[r²SCAN] CoAl [P2_13, No. 198]: density = 6.066 g/cm³, mean distance to the nearest neighbour = 2.356 Å, lattice constant a = 4.548 Å, mean distance from the Co site to its 13 nearest neighbours = 2.603 Å; vs observed: CoAl (Pm-3m): density 6.04 g/cm³ (given as specific gravity)
[r²SCAN] LaZn2InGe [Imm2]: density = 7.148 g/cm³, mean distance to the nearest neighbour = 2.662 Å, lattice constant a = 4.346 Å, lattice constant b = 4.422 Å, lattice constant c = 11.05 Å, mean distance from the In site to its 4 nearest neighbours = 2.687 Å